Calculated properties

| Compound | Space group | Case | Theory | Remark | Result |
|---|---|---|---|---|---|
| cubic V6RhCu | Pm-3, no. 200 | neutral C at an interstitial site (C_i), cell size N_atoms = 32 | GGA-PBEsol | - | N(E) within ~0.4 eV of EF 1.054 states/eV per atom |
| orthorhombic ordered Hf0.5Ti0.5Si2 | F222, no. 22 | neutral vacancy on the Si sublattice (VSi) (14-fold site), cell size N_atoms = 36 | r²SCAN | - | N(E) within ~0.4 eV of EF 0.386 states/eV per atom |
| CsCl-type PdAl | - | Sn-on-Pd substitution (SnPd), x_Sn = 12.5% | WC | - | N(E) within ~0.4 eV of EF 0.242 states/eV per atom |
| orthorhombic TiMo2TaSi4 | Pmm2, no. 25 | W-on-Mo substitution (WMo) (next to 2 Mo, 6 Si and 4 Ta), 1 out of 8 | optB88-vdW | - | N(E) within ~0.4 eV of EF 0.497 states/eV per atom |
| tetragonal V3PdCu | I4mm, no. 107 | - | BEEF-vdW | - | N(E) within ~0.4 eV of EF 0.943 states/eV per atom |
| D022 VPd3 | I4/mmm | Mo substituting for V, 12.5% Mo | GGA-PBEsol | doubtful | N(E) within ~0.4 eV of EF 0.847 states/eV per atom; spin polarisation of the electronic states near the Fermi level 13.24 %; total magnetic moment per cell 1.721 μB; maximum local spin moment 1.092 μB |
| tetragonal MgTiCu4In2 | P4/mmm, no. 123 | - | r2SCAN+SOC | - | N(E) within ~0.4 eV of EF 0.332 states/eV per atom |
| rhombohedral Ti6NbMoC4 | R3m, no. 160 | neutral vacancy on the Ti sublattice (VTi) (site 2 of 2), cell size N_atoms = 24 | HSE | - | N(E) within ~0.4 eV of EF 0.450 states/eV per atom |
| cubic WCrFeAl | F-43m, no. 216 | Ge-on-Al substitution (GeAl), 1 out of 8 | GGA-PBEsol | - | N(E) within ~0.4 eV of EF 0.976 states/eV per atom; spin polarisation of the electronic states near the Fermi level -36.02 %; total magnetic moment per cell 6.43 μB; maximum local spin moment 0.562 μB |
| Fe2NiTe2 | - | Co-on-Fe substitution (CoFe) in a sheet, 1 out of 8 | GGA-PBEsol | - | N(E) within ~0.4 eV of EF 0.834 states/eV per atom; spin polarisation of the electronic states near the Fermi level -29.84 %; total magnetic moment per cell 17.89 μB; maximum local spin moment 2.401 μB |
| Nb10Ga3Sn3 | P1 | neutral H interstitial, 32-atom cell | GGA-PBEsol | - | N(E) within ~0.4 eV of EF 0.605 states/eV per atom |
| Rh2AsSb | P21/c | - | GGA-PBEsol | - | N(E) within ~0.4 eV of EF 0.471 states/eV per atom |
| orthorhombic YRhAuAg | Pmmm, no. 47 | - | HISS | doubtful | N(E) within ~0.4 eV of EF 0.167 states/eV per atom |
| monoclinic Co2PtCu12Al | C2/m, no. 12 | neutral antisite Al on the Co sublattice (AlCo), cell size N_atoms = 32 | r²SCAN | - | N(E) within ~0.4 eV of EF 0.339 states/eV per atom; spin polarisation of the electronic states near the Fermi level -13.91 %; total magnetic moment per cell 5.661 μB; maximum local spin moment 1.924 μB |
| rhombohedral Hf4Ti3CN6 | R3m, no. 160 | S-on-N substitution (SN) (site 2 of 6), x_S = 5.56% | DFT-LDA | - | N(E) within ~0.4 eV of EF 0.350 states/eV per atom |
| monoclinic TiRu2Ni2Al3 | Cm, no. 8 | Sc-on-Ti substitution (ScTi), 1 out of 4 | r²SCAN | - | N(E) within ~0.4 eV of EF 0.411 states/eV per atom |
| CsCl-type PdIn | - | Sn-on-Pd substitution (SnPd), 1 out of 16 | HSE | - | N(E) within ~0.4 eV of EF 0.265 states/eV per atom |
| orthorhombic ZrCuSi | Pnma, no. 62 | Zn-on-Cu substitution (ZnCu), 1 out of 8 | r2SCAN+SOC | - | N(E) within ~0.4 eV of EF 0.394 states/eV per atom |
| hexagonal Y5Sb3 | P63/mcm, no. 193 | In-on-Sb substitution (InSb), 1 out of 12 | AM05 | - | N(E) within ~0.4 eV of EF 0.804 states/eV per atom |
| rhombohedral MgSnIn4S8 | R3m, no. 160 | - | HISS | - | N(E) within ~0.4 eV of EF 0.099 states/eV per atom |
| tetragonal LaHf2Pd9 | P4/mmm, no. 123 | Pt-on-Pd substitution (PtPd) (site 1 of 4), 1 out of 18 | r²SCAN | - | N(E) within ~0.4 eV of EF 0.125 states/eV per atom |
| tetragonal Ni2ZnAl2 | P4/mbm, no. 127 | neutral antisite Ni on the Zn sublattice (NiZn), cell size N_atoms = 30 | DFT-LDA | - | N(E) within ~0.4 eV of EF 0.323 states/eV per atom |
| orthorhombic V3Ru5 | Pbam, no. 55 | Fe-on-vanadium substitution (Fe_V) (8-fold site), 1 out of 12 | r2SCAN+rVV10 | - | N(E) within ~0.4 eV of EF 0.556 states/eV per atom; spin polarisation of the electronic states near the Fermi level 4.67 %; total magnetic moment per cell 3.721 μB; maximum local spin moment 3.042 μB |
| Ga3Al3P5Sb | P3m1 | neutral P vacancy (site 1 of 5), 36-atom cell | GGA-PBEsol | - | N(E) within ~0.4 eV of EF 0.173 states/eV per atom |